Computed values

Q: What does HSE06//r²SCAN+rVV10 give for the removal of one surface atom as SiF3(g) on Si$_{0.5}$Ge$_{0.5}$(100)-(2×1) with one H per dimer atom, after adsorption of 4.9 HF per nm² (surface unit cell of 1.23 nm²) (remark: not checked against measurements; a rebuilt layer, which a real surface needn't reach; an upper bound; one random arrangement of the alloy)?
A: The removal energy (at the easiest site found, with any ligands taken from the surface) is 2.90 eV.

Q: What does RPBE//r²SCAN+rVV10 give for the removal of one surface atom as AlCl2(g) on initially clean Al(100) after adsorption of 9.4 Cl atoms per nm² (surface unit cell of 1.27 nm²) (remark: not checked against measurements; a rebuilt layer, which a real surface needn't reach; an upper bound)?
A: The removal energy (at the easiest site found, with any ligands taken from the surface) is 1.44 eV.

Q: What does r²SCAN+rVV10 give for the removal of one surface atom as H2O(g) on rearranged OH-bearing amorphous Ta$_{2}$O$_{5}$ surface at an adsorbed HF coverage of 4.7 nm⁻² (surface unit cell of 1.27 nm²) (remark: not checked against measurements; a rebuilt layer, which a real surface needn't reach; an upper bound; one patch of a glass that a learned potential made)?
A: The removal energy (at the easiest site found, with any ligands taken from the surface) is 0.92 eV.

Q: What does rev-vdW-DF2//r²SCAN+rVV10 give for the removal of one surface atom as GeI4(g) on Ge(111):H, one H on each top Ge atom, after substituting I for 7.2 H per nm² (surface unit cell of 1.25 nm²) (remark: not checked against measurements; an upper bound)?
A: The removal energy (at the easiest site found, with any ligands taken from the surface) is 3.56 eV.

Q: What does RPBE//r²SCAN+rVV10 give for the removal of one surface atom as W(g) on initially bare W(110), after adsorbing 10.6 H per nm² (0.85 nm² cell) (remark: not checked against measurements; an upper bound)?
A: The removal energy (at the easiest site found, with any ligands taken from the surface) is 8.93 eV.

Q: What does RPBE//r²SCAN+rVV10 give for the removal of one surface atom as SiO(g) on 4H-SiC(0001), with one H on each top Si atom, after adsorbing 6.1 O per nm² (surface unit cell of 0.98 nm²) (remark: not checked against measurements; a rebuilt layer, which a real surface needn't reach; an upper bound; on the hexagonally stacked one of this polytype's two terraces; this coverage is unstable against its neighbours, or a lower structure was missed)?
A: The removal energy (at the easiest site found, with any ligands taken from the surface) is 7.96 eV.

Task: estimate the RPBE//r²SCAN+rVV10 result for the removal of one surface atom as H2O(g) on hydroxylated bixbyite In2O3(111), with 3.4 bridging OH per nm², after adsorbing 4.5 HCl per nm² (1.78 nm² cell) (remark: not checked against measurements; a rebuilt layer, which a real surface needn't reach; an upper bound).
Answer: removal energy (at the easiest site found, with any ligands taken from the surface) 0.20 eV

Task: estimate the RPBE//r²SCAN+rVV10 result for the removal of one surface atom as SnF4(g) on fluorinated (110) surface of rutile SnO$_{2}$ bearing 4.7 terminal and 4.7 bridging F atoms per nm², following uptake of 4.7 HF molecules per nm² (surface unit cell of 1.29 nm²) (remark: not checked against measurements; a rebuilt layer, which a real surface needn't reach; an upper bound; sensitive to the slab's thickness).
Answer: removal energy (at the easiest site found, with any ligands taken from the surface) 0.37 eV

Q: What does HSE06//r²SCAN+rVV10 give for the removal of one surface atom as SiF2(g) on Si(100)-(2×1) passivated with one H per dimer atom (two per dimer) at an adsorbed HF coverage of 3.4 per nm² (surface unit cell of 1.18 nm²) (remark: not checked against measurements; a rebuilt layer, which a real surface needn't reach; an upper bound)?
A: The removal energy (at the easiest site found, with any ligands taken from the surface) is 1.89 eV.

Q: What does RPBE//r²SCAN+rVV10 give for the removal of one surface atom as Cu(g) on initially clean Cu(100) after adsorption of 7.9 H atoms per nm² (surface unit cell of 1.01 nm²) (remark: not checked against measurements; a rebuilt layer, which a real surface needn't reach; an upper bound)?
A: The removal energy (at the easiest site found, with any ligands taken from the surface) is 3.16 eV.

Task: estimate the HSE06//r²SCAN+rVV10 result for the removal of one surface atom as AlF3(g) on F-substituted α-Al$_{2}$O$_{3}$(0001) (initially bare, 2.9 O replaced per nm², 2 F per replaced O) (surface unit cell of 1.37 nm²) (remark: not checked against measurements; an upper bound).
Answer: removal energy (at the easiest site found, with any ligands taken from the surface) 5.08 eV

Task: estimate the r²SCAN+rVV10 result for the removal of one surface atom as GaCl3(g) on rearranged form of amorphous InGaZnO4 with OH, after adsorbing 3.4 HCl per nm² (1.16 nm² cell) (remark: not checked against measurements; a rebuilt layer, which a real surface needn't reach; an upper bound; one patch of a glass that a learned potential made).
Answer: removal energy (at the easiest site found, with any ligands taken from the surface) 3.80 eV

Task: estimate the RPBE//r²SCAN+rVV10 result for the removal of one surface atom as PtI4(g) on initially clean Pt(111) after adsorption of 7.5 I atoms per nm² (surface unit cell of 0.80 nm²) (remark: not checked against measurements; a rebuilt layer, which a real surface needn't reach; an upper bound).
Answer: removal energy (at the easiest site found, with any ligands taken from the surface) 2.37 eV

Task: estimate the rev-vdW-DF2//r²SCAN+rVV10 result for the removal of one surface atom as Ni(g) on initially clean Ni(111) after adsorption of 4.8 Cl atoms per nm² (surface unit cell of 0.62 nm²) (remark: not checked against measurements; an upper bound; its electronic state is in doubt).
Answer: removal energy (at the easiest site found, with any ligands taken from the surface) 5.68 eV

Task: estimate the HSE06//r²SCAN+rVV10 result for the removal of one surface atom as HfCl4(g) on (-111) surface of monoclinic HfO$_{2}$, bare at first, after ligand exchange of 5.3 O per nm² at a ratio of 2 Cl per O (surface unit cell of 1.31 nm²) (remark: not checked against measurements; a rebuilt layer, which a real surface needn't reach; an upper bound).
Answer: removal energy (at the easiest site found, with any ligands taken from the surface) 0.51 eV

Q: What does r²SCAN+rVV10 give for the removal of one surface atom as Pd(g) on bare Pd(110) (0.86 nm² cell) (remark: not checked against measurements; an upper bound; its electronic state is in doubt; r2SCAN+rVV10's magnetism here may be an artefact)?
A: The removal energy (at the easiest site found, with any ligands taken from the surface) is 4.77 eV.

Task: estimate the RPBE//r²SCAN+rVV10 result for the removal of one surface atom as NiBr2(g) on Br/NiSi(010) (coverage 7.1 atoms nm⁻², clean starting surface, Pnma cell with b shortest) (surface unit cell of 1.13 nm²) (remark: not checked against measurements; a rebuilt layer, which a real surface needn't reach; an upper bound; the starting surface has a lower form).
Answer: removal energy (at the easiest site found, with any ligands taken from the surface) 2.44 eV

Task: estimate the RPBE//r²SCAN+rVV10 result for the removal of one surface atom as SiF4(g) on rearranged form of amorphous SiO2 with F, after replacing 1.4 O per nm² by 2 F each (1.45 nm² cell) (remark: not checked against measurements; an upper bound; one patch of a glass that a learned potential made).
Answer: removal energy (at the easiest site found, with any ligands taken from the surface) 5.83 eV

Task: estimate the r²SCAN+rVV10 result for the removal of one surface atom as GaF3(g) on (0001) surface of GaN, three quarters of its topmost gallium atoms capped by NH$_{2}$ and the remainder by NH$_{3}$, after exchanging 2.9 NH$_{2}$ per square nanometer for fluorine (surface unit cell of 1.05 nm²) (remark: not checked against measurements; an upper bound; the polar slab has an unscreened field).
Answer: removal energy (at the easiest site found, with any ligands taken from the surface) 8.93 eV

Task: estimate the rev-vdW-DF2//r²SCAN+rVV10 result for the removal of one surface atom as PH3(g) on H-adsorbed InP(110) (θ = 16.3 H/nm², initially adsorbate-free surface) (surface unit cell of 1.47 nm²) (remark: not checked against measurements; a rebuilt layer, which a real surface needn't reach; an upper bound).
Answer: removal energy (at the easiest site found, with any ligands taken from the surface) 1.05 eV

Q: What does rev-vdW-DF2//r²SCAN+rVV10 give for the removal of one surface atom as CO(g) on initially unpassivated, dimerized diamond (100) in the symmetric (2×1) structure, after adsorbing 15.8 oxygen atoms per nm² (surface unit cell of 1.01 nm²) (remark: not checked against measurements; a rebuilt layer, which a real surface needn't reach; an upper bound; r2SCAN+rVV10's magnetism here may be an artefact)?
A: The removal energy (at the easiest site found, with any ligands taken from the surface) is 2.74 eV.

Task: estimate the r²SCAN+rVV10 result for the removal of one surface atom as RuF5(g) on F-adsorbed RuAl(110) (θ = 23.9 F/nm², initially adsorbate-free surface) (surface unit cell of 1.00 nm²) (remark: not checked against measurements; a rebuilt layer, which a real surface needn't reach; an upper bound; r2SCAN+rVV10's magnetism here may be an artefact).
Answer: removal energy (at the easiest site found, with any ligands taken from the surface) 12.35 eV

Q: What does r²SCAN+rVV10 give for the removal of one surface atom as AlCl3(g) on AlN(10-10), with one NH2 on each top Al and one H on each top N, after replacing 6.5 NH2 per nm² by Cl (surface unit cell of 0.93 nm²) (remark: not checked against measurements; an upper bound)?
A: The removal energy (at the easiest site found, with any ligands taken from the surface) is 6.47 eV.

Q: What does RPBE//r²SCAN+rVV10 give for the removal of one surface atom as NF3(g) on TiN(100), bare before modification, with each of 8.4 N per nm² replaced by 3 F (surface unit cell of 0.71 nm²) (remark: not checked against measurements; a rebuilt layer, which a real surface needn't reach; an upper bound)?
A: The removal energy (at the easiest site found, with any ligands taken from the surface) is 14.93 eV.

Q: What does RPBE//r²SCAN+rVV10 give for the removal of one surface atom as AlF3(g) on F-adsorbed NiAl(110) (θ = 4.3 F/nm², initially adsorbate-free surface) (surface unit cell of 0.92 nm²) (remark: not checked against measurements; a rebuilt layer, which a real surface needn't reach; an upper bound)?
A: The removal energy (at the easiest site found, with any ligands taken from the surface) is 1.49 eV.

Task: estimate the RPBE//r²SCAN+rVV10 result for the removal of one surface atom as GaCl3(g) on rearranged, otherwise clean β-Ga$_{2}$O$_{3}$(010) slab with HCl adsorbed at an areal density of 15.3 nm⁻² (surface unit cell of 1.37 nm²) (remark: not checked against measurements; a rebuilt layer, which a real surface needn't reach; an upper bound).
Answer: removal energy (at the easiest site found, with any ligands taken from the surface) 0.25 eV

Q: What does r²SCAN+rVV10 give for the removal of one surface atom as MoCl4(g) on initially clean Mo(110) after adsorption of 10.7 Cl atoms per nm² (surface unit cell of 0.84 nm²) (remark: not checked against measurements; an upper bound)?
A: The removal energy (at the easiest site found, with any ligands taken from the surface) is 4.86 eV.

Task: estimate the HSE06//r²SCAN+rVV10 result for the removal of one surface atom as ZrF4(g) on rearranged form of fluorinated monoclinic ZrO2(-111), with F, after replacing 2.3 O per nm² by 2 F each (1.33 nm² cell) (remark: not checked against measurements; a rebuilt layer, which a real surface needn't reach; an upper bound).
Answer: removal energy (at the easiest site found, with any ligands taken from the surface) 1.55 eV

Task: estimate the RPBE//r²SCAN+rVV10 result for the removal of one surface atom as AuBr2(g) on initially clean Au(100) after adsorption of 11.9 Br atoms per nm² (surface unit cell of 1.34 nm²) (remark: not checked against measurements; a rebuilt layer, which a real surface needn't reach; an upper bound).
Answer: removal energy (at the easiest site found, with any ligands taken from the surface) 0.56 eV

Task: estimate the rev-vdW-DF2//r²SCAN+rVV10 result for the removal of one surface atom as RuCl(g) on (0001) surface of ruthenium with a quarter monolayer of oxygen in a (2×2) array of hcp hollows, following uptake of 11.9 chlorine atoms per square nanometer (surface unit cell of 1.01 nm²) (remark: not checked against measurements; a rebuilt layer, which a real surface needn't reach; an upper bound).
Answer: removal energy (at the easiest site found, with any ligands taken from the surface) 5.55 eV